Simulation summary

crystal & space group & case & method & result \\
\hline
α-alumina & - & H$_{\mathrm{i}}$ center, in the q = +1 charge state & r2SCAN & d(H–O) to the closest O atom 1.00 Å; spring constant for stretching between hydrogen and the closest oxygen atom 32.5 eV/Å²; 2nd shortest H-O interatomic distance around H 1.70 Å; k$_{stretch}$(H–O) for the 2nd closest O atom to H -2.0 eV/Å²; d(H–Al) to the closest Al atom 2.02 Å; spring constant for stretching between hydrogen and the closest aluminum atom 3.7 eV/Å² \\
baddeleyite-type hafnium oxide & - & H$_{\mathrm{i}}$ center, in the q = +1 charge state & HSE06 & d(H–O) to the closest O atom 0.97 Å; spring constant for stretching between hydrogen and the closest oxygen atom 42.8 eV/Å²; 2nd shortest H-O interatomic distance around H 1.90 Å; k$_{stretch}$(H–O) for the 2nd closest O atom to H -1.0 eV/Å²; 3rd shortest H–O interatomic distance 2.27 Å; spring constant for stretching between hydrogen and the 3rd closest oxygen atom -0.6 eV/Å² \\
bixbyite indium oxide & Ia-3, cubic & H$_{\mathrm{i}}$ center, in the q = +1 charge state & r2SCAN & interatomic distance r(H–O) to the 3rd through 4th closest O atoms 2.57 Å; spring constant for stretching between hydrogen and the 3rd to 4th closest oxygen atoms -0.4 eV/Å²; 2nd shortest H-In interatomic distance around H 2.57 Å; k$_{stretch}$(H–In) for the 2nd closest In atom to H 1.8 eV/Å²; 3rd shortest H–In interatomic distance 2.60 Å; spring constant for stretching between hydrogen and the 3rd closest indium atom 1.7 eV/Å² \\
alpha-gallium oxide & R-3c, rhombohedral & H$_{\mathrm{i}}$ center, in the q = +1 charge state & HSE06 & d(H–O) to the closest O atom 0.99 Å; spring constant for stretching between hydrogen and the closest oxygen atom 38.4 eV/Å²; 2nd shortest H-O interatomic distance around H 1.76 Å; k$_{stretch}$(H–O) for the 2nd closest O atom to H -1.9 eV/Å²; d(H–Ga) to the closest Ga atom 2.11 Å; spring constant for stretching between hydrogen and the closest gallium atom 3.3 eV/Å² \\